Task: estimate the GGA-PBEsol result for Ta3InC [Pm-3m].
Answer: density of states within about 0.2 eV of the Fermi energy 1.355 states/eV per atom, Voigt–Reuss–Hill shear modulus 8.53 GPa, E_VRH 25.26 GPa, stiffness matrix element C11 221.7 GPa, stiffness matrix element C12 209.9 GPa and stiffness matrix element C44 10.94 GPa

Q: What does GGA-PBEsol give for CsCl-type CaCd?
A: The density of states within about 0.2 eV of the Fermi energy is 0.640 states/eV per atom, the ⟨vF⟩ is 7.037 10⁵ m/s, the Voigt–Reuss–Hill shear modulus is 20.92 GPa, the E_VRH is 52.65 GPa, the stiffness matrix element C11 is 50.39 GPa and the stiffness matrix element C12 is 29.27 GPa.

Q: What does GGA-PBEsol give for alpha-Sn [Fd-3m] (+1.6% biaxial strain in the (110) plane)?
A: The density of states within about 0.2 eV of the Fermi energy is 0.084 states/eV per atom, the Voigt–Reuss–Hill shear modulus is 21.33 GPa, the E_VRH is 53.89 GPa, the energy relative to the unstrained structure is 3.745 meV/atom, the average in-plane normal stress (+ tensile, − compressive) is 1.210 GPa and the Poisson's ratio νH in the Hill approximation is 0.263.
In the lab, unstrained Sn (I41/amd) shows a Young's modulus of 55 GPa (polycrystal, rolled). In the lab, unstrained Sn (tetragonal, I41/amd) shows a shear modulus of 20.38 GPa (polycrystal) and a Poisson's ratio of 0.33 (298 K).

Task: estimate the GGA-PBE result for V3NbN4 [Pm-3m].
Answer: density of states within about 0.2 eV of the Fermi energy 0.864 states/eV per atom

Q: What does WC give for InAlP2 [R-3m] (on the lattice of InGaP2)?
A: The density of states within about 0.2 eV of the Fermi energy is 0.485 states/eV per atom and the ⟨vF⟩ is 5.721 10⁵ m/s.

Q: What does GGA-PBEsol give for SnCu [P63/mmc] (on the lattice of AlCu)?
A: The density of states within about 0.2 eV of the Fermi energy is 0.433 states/eV per atom, the ⟨vF⟩ is 8.961 10⁵ m/s, the Drude ħω_p (rms average over x, y and z) is 10.47 eV, the Drude ħω_p (ab-plane component) is 11.54 eV, the c-axis Drude plasma frequency is 7.907 eV and the (ρλ)_avg over directions is 5.671 10⁻¹⁶ Ω m².

Task: estimate the DFT-LDA result for PtAg [P4/mmm] (on the lattice of PtZn).
Answer: density of states within about 0.2 eV of the Fermi energy 0.804 states/eV per atom, ⟨vF⟩ 4.672 10⁵ m/s, Drude ħω_p (rms average over x, y and z) 7.462 eV, Drude ħω_p (ab-plane component) 7.434 eV, c-axis Drude plasma frequency 7.517 eV and (ρλ)_avg over directions 6.950 10⁻¹⁶ Ω m²

Q: What does GGA-PBEsol give for LiCu2Ge [Fm-3m]?
A: The density of states within about 0.2 eV of the Fermi energy is 0.230 states/eV per atom, the ⟨vF⟩ is 10.84 10⁵ m/s, the Voigt–Reuss–Hill shear modulus is 45.93 GPa, the E_VRH is 120.1 GPa, the stiffness matrix element C11 is 125.5 GPa and the stiffness matrix element C12 is 93.48 GPa.

Q: What does GGA-PBEsol give for SrGe4 [I4/mmm] (remark: doubtful)?
A: The density of states within about 0.2 eV of the Fermi energy is 0.372 states/eV per atom.

Q: What does optB86b-vdW give for AgAl [P213] (on the lattice of PdAl)?
A: The density of states within about 0.2 eV of the Fermi energy is 0.241 states/eV per atom.

Q: What does r2SCAN meta-GGA give for anti-NiAs-type NbN (+2.4% biaxial strain in the (0001) plane)?
A: The density of states within about 0.2 eV of the Fermi energy is 0.198 states/eV per atom, the ⟨vF⟩ is 4.759 10⁵ m/s, the energy relative to the unstrained structure is 27.53 meV/atom and the average in-plane normal stress (+ tensile, − compressive) is 16.56 GPa.

Q: What does GGA-PBEsol give for Nb2VCN2 [P-6m2]?
A: The density of states within about 0.2 eV of the Fermi energy is 0.415 states/eV per atom, the Voigt–Reuss–Hill shear modulus is 195.2 GPa, the E_VRH is 486.0 GPa, the stiffness matrix element C11 is 554.2 GPa, the stiffness matrix element C12 is 208.4 GPa and the stiffness matrix element C13 is 130.0 GPa.

Task: estimate the PBE+SOC result for CdPt [P-6m2].
Answer: density of states within about 0.2 eV of the Fermi energy 0.551 states/eV per atom and ⟨vF⟩ 6.556 10⁵ m/s

Task: estimate the GGA-PBE result for AlB2-type TiB2 [P6/mmm] (-1% biaxial strain in the (0001) plane).
Answer: density of states within about 0.2 eV of the Fermi energy 0.132 states/eV per atom, Drude ħω_p (rms average over x, y and z) 3.749 eV, Drude ħω_p (ab-plane component) 3.832 eV, c-axis Drude plasma frequency 3.577 eV, (ρλ)_avg over directions 22.13 10⁻¹⁶ Ω m² and product of resistivity and electron mean free path in the ab plane 20.56 10⁻¹⁶ Ω m²

Q: What does GGA-PBEsol give for Ti2CuAl [P3m1]?
A: The density of states within about 0.2 eV of the Fermi energy is 0.563 states/eV per atom, the ⟨vF⟩ is 2.723 10⁵ m/s, the Voigt–Reuss–Hill shear modulus is 52.97 GPa, the E_VRH is 138.3 GPa, the stiffness matrix element C11 is 169.4 GPa and the stiffness matrix element C12 is 92.73 GPa.

Task: estimate the GGA-PBE result for Rb [Im-3m].
Answer: density of states within about 0.2 eV of the Fermi energy 0.892 states/eV per atom, ⟨vF⟩ 7.304 10⁵ m/s, Drude ħω_p (rms average over x, y and z) 3.801 eV and (ρλ)_avg over directions 24.86 10⁻¹⁶ Ω m²
Experimentally, Rb (Im-3m) has a plasma energy of 3.65 eV (from optical plasma edge, core polarisation neglected).

Q: What does TPSS give for OsS2 [P42/mnm]?
A: The density of states within about 0.2 eV of the Fermi energy is 0.274 states/eV per atom.

Task: estimate the DFT-LDA result for SbAl [I41/amd].
Answer: density of states within about 0.2 eV of the Fermi energy 0.506 states/eV per atom and ⟨vF⟩ 10.57 10⁵ m/s

Task: estimate the GGA-PBE result for YPt5 [P6/mmm] (on the lattice of YCu5).
Answer: density of states within about 0.2 eV of the Fermi energy 0.607 states/eV per atom

Task: estimate the PBE+SOC result for rock-salt HfN [Fm-3m] (at 1.5 GPa).
Answer: density of states within about 0.2 eV of the Fermi energy 0.299 states/eV per atom and ⟨vF⟩ 10.79 10⁵ m/s

Task: estimate the WC result for B2 TiOs.
Answer: density of states within about 0.2 eV of the Fermi energy 0.195 states/eV per atom and ⟨vF⟩ 7.830 10⁵ m/s

Q: What does SCAN give for B2 NiGa [Pm-3m]?
A: The density of states within about 0.2 eV of the Fermi energy is 0.412 states/eV per atom and the ⟨vF⟩ is 7.203 10⁵ m/s.

Q: What does GGA-PBE give for W2PdB2 [Immm]?
A: The density of states within about 0.2 eV of the Fermi energy is 0.311 states/eV per atom.

Task: estimate the AM05 result for CaNi2Si2 [I4/mmm].
Answer: density of states within about 0.2 eV of the Fermi energy 0.572 states/eV per atom